According to r²SCAN + transition-state theory, interstitial H in amorphous InGaZnO$_{4}$ (cooling rate of 270 × 10¹² K/s) (168-atom cell, configuration 7) (remark: a learned potential made the glass; not checked against measurements) has a ratio of the proton's diffusivity to the deuteron's (at 100 °C) of 1.8, a ratio of the proton's diffusivity to the deuteron's (at 200 °C) of 1.6, a ratio of the proton's diffusivity to the deuteron's (at 300 °C) of 1.6 and a ratio of the proton's diffusivity to the deuteron's (at 400 °C) of 1.5. At the r²SCAN + transition-state theory level, interstitial hydrogen in amorphous indium gallium zinc oxide (In:Ga:Zn = 2:1:1) (171-atom cell, configuration 3) (remark: a learned potential made the glass; not checked against measurements) shows a ratio of the proton's diffusivity to the deuteron's (at 100 °C) of 2.5, a ratio of the proton's diffusivity to the deuteron's (at 200 °C) of 2.1, a ratio of the proton's diffusivity to the deuteron's (at 300 °C) of 1.8 and a ratio of the proton's diffusivity to the deuteron's (at 400 °C) of 1.7. According to r²SCAN + transition-state theory, interstitial H in non-crystalline In-Zn oxide of metal ratio In:Zn = 1:3 (153-atom cell, configuration 3) (remark: a learned potential made the glass; not checked against measurements) has a ratio of the proton's diffusivity to the deuteron's (at 100 °C) of 1.5, a ratio of the proton's diffusivity to the deuteron's (at 200 °C) of 1.5, a ratio of the proton's diffusivity to the deuteron's (at 300 °C) of 1.5 and a ratio of the proton's diffusivity to the deuteron's (at 400 °C) of 1.4. According to r²SCAN + transition-state theory, a-Ga$_{2}$O$_{3}$:H_i (180-atom cell, configuration 4) (remark: a learned potential made the glass; not checked against measurements) has a ratio of the proton's diffusivity to the deuteron's (at 100 °C) of 2.0, a ratio of the proton's diffusivity to the deuteron's (at 200 °C) of 1.7, a ratio of the proton's diffusivity to the deuteron's (at 300 °C) of 1.6 and a ratio of the proton's diffusivity to the deuteron's (at 400 °C) of 1.6. According to r²SCAN + transition-state theory, interstitial H in amorphous In-Ga-Zn oxide (In:Ga:Zn = 1:3:6) (154-atom sample no. 2) (remark: a learned potential made the glass; not checked against measurements) has a ratio of the proton's diffusivity to the deuteron's (at 100 °C) of 1.3, a ratio of the proton's diffusivity to the deuteron's (at 200 °C) of 1.3, a ratio of the proton's diffusivity to the deuteron's (at 300 °C) of 1.3 and a ratio of the proton's diffusivity to the deuteron's (at 400 °C) of 1.3. At the r²SCAN + transition-state theory level, interstitial H in amorphous In-Ga-Zn oxide (In:Ga:Zn = 2:3:1) (174-atom sample no. 1) (remark: a learned potential made the glass; not checked against measurements) shows a ratio of the proton's diffusivity to the deuteron's (at 100 °C) of 1.9, a ratio of the proton's diffusivity to the deuteron's (at 200 °C) of 1.8, a ratio of the proton's diffusivity to the deuteron's (at 300 °C) of 1.7 and a ratio of the proton's diffusivity to the deuteron's (at 400 °C) of 1.7. According to r²SCAN + transition-state theory, interstitial hydrogen in amorphous indium gallium zinc oxide (In:Ga:Zn = 3:1:2) (168-atom cell, configuration 1) (remark: a learned potential made the glass; not checked against measurements) has a ratio of the proton's diffusivity to the deuteron's (at 100 °C) of 3.1, a ratio of the proton's diffusivity to the deuteron's (at 200 °C) of 2.2, a ratio of the proton's diffusivity to the deuteron's (at 300 °C) of 1.8 and a ratio of the proton's diffusivity to the deuteron's (at 400 °C) of 1.6. At the r²SCAN + transition-state theory level, interstitial hydrogen in amorphous indium gallium zinc oxide (In:Ga:Zn = 1:2:1) (171-atom cell, configuration 4) (remark: a learned potential made the glass; not checked against measurements) shows a ratio of the proton's diffusivity to the deuteron's (at 100 °C) of 3.9, a ratio of the proton's diffusivity to the deuteron's (at 200 °C) of 3.0, a ratio of the proton's diffusivity to the deuteron's (at 300 °C) of 2.5 and a ratio of the proton's diffusivity to the deuteron's (at 400 °C) of 2.2. According to r²SCAN + transition-state theory, interstitial H in amorphous In-Ga-Zn oxide (In:Ga:Zn = 4:2:3) (168-atom sample no. 5) (remark: a learned potential made the glass; not checked against measurements) has a ratio of the proton's diffusivity to the deuteron's (at 100 °C) of 2.3, a ratio of the proton's diffusivity to the deuteron's (at 200 °C) of 1.9, a ratio of the proton's diffusivity to the deuteron's (at 300 °C) of 1.7 and a ratio of the proton's diffusivity to the deuteron's (at 400 °C) of 1.6. According to r²SCAN + transition-state theory, interstitial H in non-crystalline In-Ga oxide of metal ratio In:Ga = 1:2 (180-atom cell, configuration 6) (remark: a learned potential made the glass; not checked against measurements) has a ratio of the proton's diffusivity to the deuteron's (at 100 °C) of 2.6, a ratio of the proton's diffusivity to the deuteron's (at 200 °C) of 1.9, a ratio of the proton's diffusivity to the deuteron's (at 300 °C) of 1.6 and a ratio of the proton's diffusivity to the deuteron's (at 400 °C) of 1.5. At the r²SCAN + transition-state theory level, interstitial H in amorphous In-Ga-Sn oxide (In:Ga:Sn = 4:1:1) (155-atom sample no. 1) (remark: a learned potential made the glass; not checked against measurements) shows a ratio of the proton's diffusivity to the deuteron's (at 100 °C) of 2.0, a ratio of the proton's diffusivity to the deuteron's (at 200 °C) of 1.6, a ratio of the proton's diffusivity to the deuteron's (at 300 °C) of 1.4 and a ratio of the proton's diffusivity to the deuteron's (at 400 °C) of 1.3. According to r²SCAN + transition-state theory, interstitial hydrogen in amorphous indium gallium zinc oxide (In:Ga:Zn = 10:1:1) (177-atom cell, configuration 2) (remark: a learned potential made the glass; not checked against measurements) has a ratio of the proton's diffusivity to the deuteron's (at 100 °C) of 3.5, a ratio of the proton's diffusivity to the deuteron's (at 200 °C) of 2.3, a ratio of the proton's diffusivity to the deuteron's (at 300 °C) of 1.9 and a ratio of the proton's diffusivity to the deuteron's (at 400 °C) of 1.7. At the r²SCAN + transition-state theory level, interstitial H in non-crystalline In-Zn oxide of metal ratio In:Zn = 1:1 (162-atom cell, configuration 6) (remark: a learned potential made the glass; not checked against measurements) shows a ratio of the proton's diffusivity to the deuteron's (at 100 °C) of 2.8, a ratio of the proton's diffusivity to the deuteron's (at 200 °C) of 2.4, a ratio of the proton's diffusivity to the deuteron's (at 300 °C) of 2.1 and a ratio of the proton's diffusivity to the deuteron's (at 400 °C) of 1.9.